{"formula": "a-GaZnO (Ga:Zn = 5:1)", "case": "Ga atom (neighbours O at 1.81, 1.85, 1.85 and 1.94 Å; nearest metal Ga at 2.83 Å; 2.6 Å from the defect) at interstitial H (charge +1; as a hydroxyl; nearest metals Ga at 2.5 Å, Ga at 2.6 Å, Ga at 3.1 Å, Ga at 3.4 Å and Ga at 3.5 Å)", "xc": "r2SCAN", "remark": "not checked against measurements; a learned potential made the glass; without the cell's charged background, about 0.2 eV higher per unit of positive charge; with the core hole its sign may differ", "ΔE_B(Ga 1s, initial state) with respect to the pristine-film Ga average [eV]": 0.41, "Ga 1s binding energy shift in the initial-state approximation, relative to the same atom without the defect [eV]": 0.77}
{"formula": "amorphous In-Ga oxide (In:Ga = 1:5)", "case": "Ga atom (bonded to 5 O; to 4 O without the defect; 3.79 Å from the defect) at an O vacancy (charge +2; the missing O was bonded to 3 Ga; nearest metals Ga at 1.9 Å, Ga at 1.9 Å, Ga at 2.0 Å, Ga at 3.5 Å and Ga at 3.6 Å)", "xc": "r2SCAN", "remark": "not checked against measurements; a learned potential made the glass; without the cell's charged background, about 0.2 eV higher per unit of positive charge; with the core hole its sign may differ", "ΔE_B(Ga 1s, initial state) with respect to the pristine-film Ga average [eV]": 0.06, "Ga 1s binding energy shift in the initial-state approximation, relative to the same atom without the defect [eV]": -0.14}
{"formula": "amorphous 3:2:1 indium-gallium-zinc oxide", "case": "Ga atom (bonded to 5 O; 3.75 Å from the defect) at interstitial H (charge -1; as H on metal; nearest metals Ga at 1.5 Å, In at 2.3 Å, Ga at 3.4 Å, Ga at 3.7 Å and Zn at 3.8 Å)", "xc": "r2SCAN", "remark": "not checked against measurements; a learned potential made the glass; usually not the lowest form at this charge; includes a lasting rearrangement of the glass; without the cell's charged background, about 0.2 eV higher per unit of positive charge; with the core hole its sign may differ", "ΔE_B(Ga 1s, initial state) with respect to the pristine-film Ga average [eV]": 0.25, "Ga 1s binding energy shift in the initial-state approximation, relative to the same atom without the defect [eV]": 0.06}
{"formula": "a-InGaZnO₄ (low density, 5.24 g/cc)", "case": "Ga atom (bonded to 4 O; to 5 O without the defect; 1.95 Å from the defect) at an O vacancy (charge +2; the missing O was bonded to 1 In and 2 Ga; nearest metals Ga at 2.0 Å, In at 2.6 Å, Zn at 2.8 Å, Ga at 2.8 Å and Ga at 3.2 Å)", "xc": "r2SCAN", "remark": "not checked against measurements; a learned potential made the glass; includes a lasting rearrangement of the glass; without the cell's charged background, about 0.2 eV higher per unit of positive charge; with the core hole its sign may differ", "ΔE_B(Ga 1s, initial state) with respect to the pristine-film Ga average [eV]": -0.15, "Ga 1s binding energy shift in the initial-state approximation, relative to the same atom without the defect [eV]": 0.11}
{"formula": "amorphous 1:2:1 indium-gallium-zinc oxide", "case": "Ga atom (bonded to 4 O; 3.78 Å from the defect) at an O vacancy (charge +2; the missing O was bonded to 1 In and 2 Ga; nearest metals Ga at 2.1 Å, Ga at 2.3 Å, In at 3.2 Å, In at 3.4 Å and Ga at 3.5 Å)", "xc": "r2SCAN", "remark": "not checked against measurements; a learned potential made the glass; the structure isn't a minimum in HSE06; includes a lasting rearrangement of the glass; without the cell's charged background, about 0.2 eV higher per unit of positive charge; with the core hole its sign may differ", "ΔE_B(Ga 1s, initial state) with respect to the pristine-film Ga average [eV]": 0.15, "Ga 1s binding energy shift in the initial-state approximation, relative to the same atom without the defect [eV]": -0.01}
{"formula": "amorphous 2:1:1 indium-gallium-zinc oxide", "case": "Ga atom (bonded to 4 O; 2.71 Å from the defect) at interstitial H (charge -1; as H on metal; nearest metals Ga at 1.6 Å, In at 2.6 Å, Ga at 2.7 Å, Zn at 2.7 Å and Ga at 2.8 Å)", "xc": "r2SCAN", "remark": "not checked against measurements; a learned potential made the glass; usually not the lowest form at this charge; without the cell's charged background, about 0.2 eV higher per unit of positive charge; with the core hole its sign may differ", "ΔE_B(Ga 1s, initial state) with respect to the pristine-film Ga average [eV]": -0.17, "Ga 1s binding energy shift in the initial-state approximation, relative to the same atom without the defect [eV]": 0.03}
{"formula": "a-InGaO (In:Ga = 1:2)", "case": "Ga atom (with a share of the trapped electrons; neighbours O at 1.85, 1.92 and 2.00 Å; nearest metal Ga at 2.46 Å; 3.93 Å from the defect) at interstitial H (charge -1; as a hydroxyl; nearest metals In at 2.5 Å, In at 2.5 Å, Ga at 2.5 Å, Ga at 2.6 Å and In at 2.6 Å)", "xc": "r2SCAN", "remark": "not checked against measurements; a learned potential made the glass; metals trap two of the electrons, and in HSE06 such forms are almost never as stable as charge +1; without the cell's charged background, about 0.2 eV higher per unit of positive charge; with the core hole its sign may differ", "ΔE_B(Ga 1s, initial state) with respect to the pristine-film Ga average [eV]": -0.10, "Ga 1s binding energy shift in the initial-state approximation, relative to the same atom without the defect [eV]": -0.24}
{"formula": "a-GaZnO (Ga:Zn = 1:1)", "case": "Ga atom (bonded to 4 O; 3.83 Å from the defect) at an O vacancy with one H 2.2 Å away (charge -1; as H on metal; the missing O was bonded to 2 Ga and 2 Zn; the metals nearest to the vacant site are Ga at 1.4 Å, Ga at 1.6 Å, Zn at 2.1 Å, Zn at 2.6 Å and Zn at 2.7 Å)", "xc": "r2SCAN", "remark": "not checked against measurements; a learned potential made the glass; metals trap two of the electrons; without the cell's charged background, about 0.2 eV higher per unit of positive charge; with the core hole its sign may differ", "ΔE_B(Ga 1s, initial state) with respect to the pristine-film Ga average [eV]": 0.09, "Ga 1s binding energy shift in the initial-state approximation, relative to the same atom without the defect [eV]": 0.06}
{"formula": "amorphous 2:3:1 indium-gallium-zinc oxide", "case": "Ga atom (bonded to 5 O; 3.91 Å from the defect) at an O vacancy holding two H (charge +2; as one H on metal and a hydroxyl; the missing O was bonded to 1 In, 2 Ga and 1 Zn; nearest metals Ga at 1.8 Å, Ga at 2.3 Å, In at 2.4 Å, Zn at 2.8 Å and Ga at 3.4 Å)", "xc": "r2SCAN", "remark": "not checked against measurements; a learned potential made the glass; without the cell's charged background, about 0.2 eV higher per unit of positive charge; with the core hole its sign may differ", "ΔE_B(Ga 1s, initial state) with respect to the pristine-film Ga average [eV]": -0.34, "Ga 1s binding energy shift in the initial-state approximation, relative to the same atom without the defect [eV]": 0.17}
{"formula": "amorphous Ga2O3", "case": "Ga atom (bonded to 4 O; to 5 O without the defect; 2.28 Å from the defect) at an O vacancy (charge +2; the missing O was bonded to 3 Ga; nearest metals Ga at 1.4 Å, Ga at 2.0 Å, Ga at 2.3 Å, Ga at 2.7 Å and Ga at 3.3 Å)", "xc": "r2SCAN", "remark": "not checked against measurements; a learned potential made the glass; without the cell's charged background, about 0.2 eV higher per unit of positive charge; with the core hole its sign may differ", "ΔE_B(Ga 1s, initial state) with respect to the pristine-film Ga average [eV]": 0.02, "Ga 1s binding energy shift in the initial-state approximation, relative to the same atom without the defect [eV]": -0.02}
{"formula": "a-GaZnO (Ga:Zn = 2:1)", "case": "Ga atom (bonded to 5 O; 3.98 Å from the defect) at an O vacancy (charge +2; the missing O was bonded to 3 Ga; nearest metals Ga at 2.5 Å, Ga at 3.3 Å, Zn at 3.3 Å, Zn at 3.4 Å and Ga at 3.5 Å)", "xc": "r2SCAN", "remark": "not checked against measurements; a learned potential made the glass; includes a lasting rearrangement of the glass; without the cell's charged background, about 0.2 eV higher per unit of positive charge; with the core hole its sign may differ", "ΔE_B(Ga 1s, initial state) with respect to the pristine-film Ga average [eV]": -0.61, "Ga 1s binding energy shift in the initial-state approximation, relative to the same atom without the defect [eV]": -0.12}
{"formula": "amorphous 1:4:1 indium-gallium-zinc oxide", "case": "Ga atom (bonded to 4 O; 2.44 Å from the defect) at interstitial H (charge -1; as a hydroxyl; nearest metals Ga at 2.4 Å, In at 2.7 Å, Ga at 3.0 Å, Ga at 3.3 Å and Ga at 3.4 Å)", "xc": "r2SCAN", "remark": "not checked against measurements; a learned potential made the glass; metals trap two of the electrons, and in HSE06 such forms are almost never as stable as charge +1; includes a lasting rearrangement of the glass; without the cell's charged background, about 0.2 eV higher per unit of positive charge; with the core hole its sign may differ", "ΔE_B(Ga 1s, initial state) with respect to the pristine-film Ga average [eV]": 0.07, "Ga 1s binding energy shift in the initial-state approximation, relative to the same atom without the defect [eV]": 0.60}
{"formula": "amorphous In-Ga-Zn oxide (In:Ga:Zn = 1:3:2)", "case": "Ga atom (bonded to 4 O; 3.35 Å from the defect) (the lower in shift of 2 such) at interstitial H (charge -1; as H on metal; nearest metals Ga at 1.8 Å, In at 1.9 Å, Ga at 3.1 Å, Ga at 3.3 Å and Ga at 3.3 Å)", "xc": "r2SCAN", "remark": "not checked against measurements; a learned potential made the glass; usually not the lowest form at this charge; includes a lasting rearrangement of the glass; without the cell's charged background, about 0.2 eV higher per unit of positive charge; with the core hole its sign may differ", "ΔE_B(Ga 1s, initial state) with respect to the pristine-film Ga average [eV]": 0.00, "Ga 1s binding energy shift in the initial-state approximation, relative to the same atom without the defect [eV]": 0.02}
{"formula": "a-InGaO (In:Ga = 2:1)", "case": "Ga atom (bonded to 5 O; 3.17 Å from the defect) at interstitial H (charge -1; as H on metal; nearest metals In at 2.0 Å, In at 2.0 Å, Ga at 3.0 Å, Ga at 3.2 Å and In at 3.5 Å)", "xc": "r2SCAN", "remark": "not checked against measurements; a learned potential made the glass; usually not the lowest form at this charge; includes a lasting rearrangement of the glass; without the cell's charged background, about 0.2 eV higher per unit of positive charge; with the core hole its sign may differ", "ΔE_B(Ga 1s, initial state) with respect to the pristine-film Ga average [eV]": -0.21, "Ga 1s binding energy shift in the initial-state approximation, relative to the same atom without the defect [eV]": -0.03}
{"formula": "amorphous 1:1:2 indium-gallium-zinc oxide", "case": "Ga atom (bonded to 4 O; 3.81 Å from the defect) at an O vacancy holding one H (charge -1; as H on metal; the missing O was bonded to 2 Ga and 1 Zn; nearest metals Ga at 1.5 Å, Ga at 1.7 Å, Zn at 2.1 Å, Zn at 3.2 Å and Zn at 3.4 Å)", "xc": "r2SCAN", "remark": "not checked against measurements; a learned potential made the glass; metals trap two of the electrons, and in HSE06 such forms are almost never as stable as charge +1; without the cell's charged background, about 0.2 eV higher per unit of positive charge; with the core hole its sign may differ", "ΔE_B(Ga 1s, initial state) with respect to the pristine-film Ga average [eV]": -0.41, "Ga 1s binding energy shift in the initial-state approximation, relative to the same atom without the defect [eV]": -0.01}